DFT results

compound	space group	case	method	remark	result
C40 NbSi2	P6222	-	TASK	not checked against measurements	ρ₀λ product along a (constant mean free path approximation) 20.2 ×10⁻¹⁶ Ω m²; (ρ₀λ)_c, constant mean free path 20.4 ×10⁻¹⁶ Ω m²; directionally averaged resistivity–mean free path product, constant-λ approximation 20.2 ×10⁻¹⁶ Ω m²
wurtzite Al0.75Sc0.25N with 16.7% La on the cation sublattice	-	(0001) epitaxial film, 0% biaxial strain, alloy modeled by one Al28Sc12La8N48 SQS	DFT-PBEsol	the same calculation in r2SCAN+rVV10 missed its lab check	thickness-mode electromechanical coupling coefficient kt² 13.7 %
reaction Rh(acac)3(g) + 24 H2O(g) → Rh(s) + 15 CO2(g) + 69/2 H2(g)	-	acac: acetylacetonate	rev-vdW-DF2	this method missed its lab check, putting depositions too far uphill	reaction energy (electronic) 13.03 eV; Gibbs free energy change at 200 °C for gaseous reactants and products each at 1 bar -6.46 eV; Gibbs free energy change at 300 °C for gaseous reactants and products each at 1 bar -9.20 eV; Gibbs free energy change at 400 °C for gaseous reactants and products each at 1 bar -12.03 eV
4H-carborundum	P63mc, hexagonal	substitutional phosphorus impurity at the silicon site paired with a missing carbon atom, charge-state-specific ground-state geometry	DFT-r2SCAN	its two charges lie on unlike sites or axes; not checked against measurements	acceptor ionization energy (0/−) 2.12 eV; d(E_T − E_V)/dp, 0/-1 level 0 meV/GPa; pressure dependence of the (0/-1) level depth below E_C, d(E_C − E_T)/dP 2 meV/GPa